Simulation summary

With GGA-PBE, we obtain for SrScFeMnO6 [R3] a magnetization M of 0.80 μB/atom. With r²SCAN, we obtain for LuNiC2 [Amm2] (remark: doubtful: it includes the strain energy of another functional's geometry) a ΔE_f of -0.47 eV per atom. With DFT-LDA, we obtain for HfCd2 [Fd-3m] a density of states within about 0.2 eV of the Fermi energy of 1.252 states/eV per atom. Calculations on BaPbHf2O6 [Amm2] with HSE06@PBE yield a calculated lowest direct band-gap energy E_dir of 5.141 eV.